DFT results

Q: What does r2SCAN meta-GGA give for Cd3Cs4F12Rb (No. 229)?
A: The average Bader volume of Cs is 34.4 Å^3, the average Bader volume of Rb is 21.4 Å^3, the average Bader volume of Cd is 13.8 Å^3 and the average Bader volume of F is 15.8 Å^3.

Q: What does r2SCAN meta-GGA give for Ge2O6SrZn (No. 15)?
A: The average Bader volume of Sr is 16.8 Å^3, the average Bader volume of Zn is 11.9 Å^3, the average Bader volume of Ge is 8.1 Å^3 and the average Bader volume of O is 16.6 Å^3.

Task: estimate the r2SCAN meta-GGA result for B2Co5Ti2Zn (No. 127).
Answer: average Bader volume of Ti 9.1 Å^3, average Bader volume of Co 11.8 Å^3, average Bader volume of Zn 11.6 Å^3 and average Bader volume of B 7.8 Å^3

Task: estimate the r2SCAN+rVV10 result for C10H16N2O9S3 (No. 2).
Answer: average Bader volume of C 7.8 Å^3, average Bader volume of H 5.7 Å^3, average Bader volume of O 17.3 Å^3, average Bader volume of N 11.1 Å^3 and average Bader volume of S 6.7 Å^3

Q: What does r2SCAN meta-GGA give for CoMoTi2 (No. 225)?
A: The average Bader volume of Ti is 10.0 Å^3, the average Bader volume of Mo is 19.9 Å^3 and the average Bader volume of Co is 16.8 Å^3.

Q: What does r2SCAN meta-GGA give for PdPt4Sc5 (No. 123)?
A: The average Bader volume of Sc is 10.2 Å^3, the average Bader volume of Pd is 24.3 Å^3 and the average Bader volume of Pt is 25.5 Å^3.

Task: estimate the r2SCAN meta-GGA result for CuLa2Ni3Sn4 (No. 115).
Answer: average Bader volume of La 22.6 Å^3, average Bader volume of Ni 17.0 Å^3, average Bader volume of Cu 16.3 Å^3 and average Bader volume of Sn 23.3 Å^3

Q: What does r2SCAN meta-GGA give for ScHf2Ni9 (P4/mmm)?
A: The average Bader volume of Sc is 9.3 Å^3, the average Bader volume of Hf is 11.9 Å^3 and the average Bader volume of Ni is 13.0 Å^3.

Q: What does r2SCAN meta-GGA give for AsCaF5 (No. 14)?
A: The average Bader volume of Ca is 12.1 Å^3, the average Bader volume of As is 13.6 Å^3 and the average Bader volume of F is 14.9 Å^3.

Q: What does r2SCAN+rVV10 give for AgBiSnTe3 (P21/m)?
A: The average Bader volume of Ag is 20.1 Å^3, the average Bader volume of Bi is 26.4 Å^3, the average Bader volume of Sn is 26.2 Å^3 and the average Bader volume of Te is 37.4 Å^3.

Task: estimate the r2SCAN meta-GGA result for AlAu6Ca (No. 123).
Answer: average Bader volume of Ca 14.0 Å^3, average Bader volume of Au 23.6 Å^3 and average Bader volume of Al 5.7 Å^3

Task: estimate the r2SCAN+U result for F5NiY (No. 15).
Answer: average Bader volume of Y 12.2 Å^3, average Bader volume of Ni 8.9 Å^3 and average Bader volume of F 15.6 Å^3

Q: What does r2SCAN+rVV10 give for K8I4BrCl3 (R-3m)?
A: The average Bader volume of K is 22.3 Å^3, the average Bader volume of I is 59.1 Å^3, the average Bader volume of Br is 47.6 Å^3 and the average Bader volume of Cl is 42.0 Å^3.

Task: estimate the r2SCAN meta-GGA result for InLa2Pd4Sn (No. 164).
Answer: average Bader volume of La 21.7 Å^3, average Bader volume of Pd 22.0 Å^3, average Bader volume of In 21.4 Å^3 and average Bader volume of Sn 24.2 Å^3

Task: estimate the r2SCAN+rVV10 result for AsCl6HgRb (No. 149).
Answer: average Bader volume of Rb 28.9 Å^3, average Bader volume of Hg 19.8 Å^3, average Bader volume of As 14.1 Å^3 and average Bader volume of Cl 32.7 Å^3

Task: estimate the r2SCAN meta-GGA result for CrFe2PtN (P4/mmm).
Answer: average Bader volume of Cr 9.4 Å^3, average Bader volume of Fe 9.8 Å^3, average Bader volume of Pt 21.4 Å^3 and average Bader volume of N 8.8 Å^3

Task: estimate the r2SCAN+rVV10 result for Cd3Cs2I8 (No. 8).
Answer: average Bader volume of Cs 41.0 Å^3, average Bader volume of Cd 22.8 Å^3 and average Bader volume of I 52.2 Å^3

Q: What does r2SCAN meta-GGA give for Au6Ba2PtZn (No. 12)?
A: The average Bader volume of Ba is 26.9 Å^3, the average Bader volume of Pt is 24.1 Å^3, the average Bader volume of Au is 25.2 Å^3 and the average Bader volume of Zn is 14.2 Å^3.

Q: What does r2SCAN meta-GGA give for In3Pt12W (No. 123)?
A: The average Bader volume of W is 12.5 Å^3, the average Bader volume of Pt is 17.0 Å^3 and the average Bader volume of In is 12.9 Å^3.

Q: What does r2SCAN meta-GGA give for Al4NiRhY2 (No. 38)?
A: The average Bader volume of Y is 16.0 Å^3, the average Bader volume of Ni is 26.9 Å^3, the average Bader volume of Rh is 33.1 Å^3 and the average Bader volume of Al is 13.6 Å^3.

Task: estimate the r2SCAN+rVV10 result for Ce2Cs3LiTe6 (No. 12).
Answer: average Bader volume of Cs 40.5 Å^3, average Bader volume of Li 4.8 Å^3, average Bader volume of Ce 21.5 Å^3 and average Bader volume of Te 51.1 Å^3

Q: What does r2SCAN meta-GGA give for Al2BiS4 (No. 126)?
A: The average Bader volume of Bi is 28.2 Å^3, the average Bader volume of Al is 5.2 Å^3 and the average Bader volume of S is 32.7 Å^3.

Q: What does r2SCAN+rVV10 give for PdTe4Y5 (No. 87)?
A: The average Bader volume of Y is 17.0 Å^3, the average Bader volume of Pd is 37.4 Å^3 and the average Bader volume of Te is 40.3 Å^3.

Q: What does r2SCAN+rVV10 give for C8H10Li4O13 (No. 20)?
A: The average Bader volume of Li is 3.2 Å^3, the average Bader volume of H is 3.5 Å^3, the average Bader volume of C is 5.4 Å^3 and the average Bader volume of O is 16.9 Å^3.

Q: What does r2SCAN meta-GGA give for CaPtGaSn (Cmc21)?
A: The average Bader volume of Ca is 13.7 Å^3, the average Bader volume of Pt is 26.4 Å^3, the average Bader volume of Ga is 18.1 Å^3 and the average Bader volume of Sn is 25.0 Å^3.

Q: What does r2SCAN meta-GGA give for Ti2VZn (No. 123)?
A: The average Bader volume of Ti is 12.6 Å^3, the average Bader volume of V is 18.5 Å^3 and the average Bader volume of Zn is 19.1 Å^3.

Q: What does r2SCAN meta-GGA give for AlCu11La (No. 12)?
A: The average Bader volume of La is 19.9 Å^3, the average Bader volume of Cu is 13.6 Å^3 and the average Bader volume of Al is 7.4 Å^3.

Q: What does r2SCAN meta-GGA give for Ir3Rh2W3 (No. 71)?
A: The average Bader volume of W is 13.0 Å^3, the average Bader volume of Rh is 14.3 Å^3 and the average Bader volume of Ir is 16.4 Å^3.

Q: What does r2SCAN meta-GGA give for magnesium pyroborate (No. 14)?
A: The average Bader volume of Mg is 4.7 Å^3, the average Bader volume of B is 1.4 Å^3 and the average Bader volume of O is 14.6 Å^3.

Q: What does r2SCAN meta-GGA give for CoFe4 (No. 12)?
A: The average Bader volume of Fe is 11.4 Å^3 and the average Bader volume of Co is 11.8 Å^3.

Task: estimate the r2SCAN+rVV10 result for CuNaSe3Te (No. 11).
Answer: average Bader volume of Na 9.9 Å^3, average Bader volume of Cu 13.8 Å^3, average Bader volume of Te 21.9 Å^3 and average Bader volume of Se 32.4 Å^3

Q: What does r2SCAN+rVV10 give for RbBr·H2O (No. 51)?
A: The average Bader volume of Rb is 28.9 Å^3, the average Bader volume of O is 21.8 Å^3, the average Bader volume of H is 2.5 Å^3 and the average Bader volume of Br is 45.5 Å^3.